Computed values

| compound | space group | system | method | remark | result |
|---|---|---|---|---|---|
| tetragonal ordered Ba$_{0.5}$Sr$_{0.5}$MgSi | P4mm, tetragonal | - | r2SCAN meta-GGA | - | DOS near E$_F$ (about ±0.4 eV) 0.096 states/eV per atom |
| trigonal HgSb$_2$ (mercury antimonide) | P$\bar{3}$m1, trigonal | Bi atom occupying a Sb lattice site, 5.56% Bi | HSE03 | - | DOS near E$_F$ (about ±0.4 eV) 0.295 states/eV per atom |
| La2PtPd2 | Immm | - | DFT (PBEsol) | - | E$_{form}$ -0.85 eV per atom |
| Pt3Cu4 | R3m | (11-20) surface, 6.7 Å film | r2SCAN meta-GGA | - | average nearest-neighbour interatomic distance 2.502 Å; slab thickness between the outermost nuclei 5.277 Å; shortest interatomic distance d$_{min}$ 2.397 Å |
| tetragonal ScHfSn intermetallic | P4/nmm, tetragonal | - | OFR2 | - | DOS near E$_F$ (about ±0.2 eV) 0.610 states/eV per atom |
| monoclinic Cr$_2$AgS$_4$ (chromium silver sulfide) | C2/m, monoclinic | (001)-oriented surface, 5.3 Å film | DFT (PBEsol) | - | average nearest-neighbour interatomic distance 2.142 Å; slab thickness between the outermost nuclei 4.075 Å; shortest interatomic distance d$_{min}$ 2.049 Å |
| tetragonal MnCu$_4$ZnAl$_2$ intermetallic | P4/mmm, tetragonal | neutral Al-on-Mn antisite, 32-atom cell | DFT (PBEsol) | - | DOS near E$_F$ (about ±0.4 eV) 0.359 states/eV per atom; spin polarisation near the Fermi level -17.50 %; total spin magnetic moment of the cell 9.162 μ_B; highest spin magnetic moment among all atomic sites 3.114 μ_B |
| (10$\bar{1}$0)-oriented trigonal In$_3$SbTe$_2$ surface | P$\bar{3}$m1, trigonal | 3.7 Å film | PET-OMat-S (machine-learned potential) | - | surface energy σ 0.37 J m-2 |
| cubic CeMnNi$_4$ intermetallic | F$\bar{4}$3m, cubic | La atom occupying a Ce lattice site, 1 in 4 | DFT (PBEsol) | - | cell parameter a 6.872 Å; avg. dopant–NN distance (16 neighbors) 2.918 Å; relative change in volume per atom 1.184 % |
| tetragonal AgCd$_2$GaO$_4$ (silver cadmium gallium oxide) | I$\bar{4}$2m, tetragonal | (100)-oriented surface, 12.8 Å film | r²SCAN+D3(BJ) | - | CBM depth below vacuum 6.33 eV |
| monoclinic ordered Rb$_{0.5}$K$_{3.5}$HClBr$_2$ | Cm, monoclinic | - | HSE06 hybrid DFT | - | volume per atom 33.4 Å³/atom |
| zircon-type ScVO4 | I41/amd | Te substituting for V, 1 in 8 | HSE06 hybrid DFT | - | cell parameter a 6.785 Å; unit-cell edge length c 6.190 Å; avg. dopant–NN distance (4 neighbors) 1.894 Å; relative change in volume per atom 1.819 % |
| monoclinic TlFeSe$_2$ (thallium iron selenide) | C2/m, monoclinic | (100)-oriented surface, 10.3 Å film | HISS | not the ground state; doubtful: it includes the strain energy of another functional's geometry | surface energy σ 0.02 J m-2 |
| BaNi2Ge | P63/mmc | Sn substituting for Ge, 1 in 8 | DFT (PBEsol) | - | substitutional energy 0.47 eV |
| cubic MgFeIr$_2$ intermetallic | Fm$\bar{3}$m, cubic | (110)-oriented surface, 4.3 Å film | r2SCAN meta-GGA | doubtful | surface energy σ 1.98 J m-2 |
| hexagonal WNb$_2$CN$_2$ | P$\bar{6}$m2, hexagonal | - | DFT (PBEsol) | - | volume per atom 10.6 Å³/atom |
| orthorhombic NbSiC$_2$ | Pmn2$_1$, orthorhombic | neutral Nb monovacancy, 32-atom cell | r²SCAN+rVV10 | - | DOS near E$_F$ (about ±0.4 eV) 0.252 states/eV per atom |
| orthorhombic Na$_4$CuAgCl$_6$ (sodium copper silver chloride) | Cmmm, orthorhombic | - | DFT (PBEsol) | doubtful: the cell and its end members may not have kept one structure | ΔH$_{mix}$ relative to Na$_2$AgCl$_3$ (I4/mmm) and Na$_2$CuCl$_3$ (I4/mmm) -0.412 meV per atom |
| MgLa2Co2 | P4/mbm | - | r2SCAN meta-GGA | - | cell parameter a 7.391 Å; unit-cell edge length c 4.082 Å |
| tetragonal Al$_2$NP | P$\bar{4}$m2, tetragonal | neutral interstitial Cu, 32-atom cell, from the pure elements | HSE06 hybrid DFT | doubtful: it includes the strain energy of another functional's geometry | defect formation enthalpy ΔH$_f$ 1.35 eV |
| tetragonal Pt$_4$Zn$_3$Ga intermetallic | I4/mmm, tetragonal | (100)-oriented surface, 8.0 Å film | r2SCAN meta-GGA | - | DOS near E$_F$ (about ±0.2 eV) 0.299 states/eV per atom |
| rhombohedral MoTaS$_3$Se | R3m, rhombohedral | Te atom occupying a Se lattice site, 1 in 4 | MACE-MPA-0 (machine-learned potential) | doubtful: it includes the strain energy of another functional's geometry | substitutional energy 0.60 eV |
| NbWV2S8 | P3m1 | - | r²SCAN+D3(BJ) | - | cell parameter a 3.214 Å; unit-cell edge length c 24.31 Å |
| Ta3V3SiGe2 | P-62m | - | SevenNet-l3i5 (machine-learned potential) | - | θ$_D$^el 320.3 K |